Simulation summary

compound  space group  system  theory  formation energy from the elements [eV/atom]
K4EuMgTe4  #23  -  PBE  -1.12
KOH·4H2O  #1  nonmagnetic calculation  r²SCAN+rVV10  -1.16
C2N3Br3  P21  -  r²SCAN+D4  0.34
PaN2  #12  -  r2SCAN  -1.68
TlCrF3  #140  -  r²SCAN+U  -2.42
NaFe3O2N2  #4  -  r2SCAN  -0.87
NaLiCO3  P-6  -  HSE06  -1.89
Cs8Co2Se6I3  #1  -  r²SCAN+rVV10  -1.19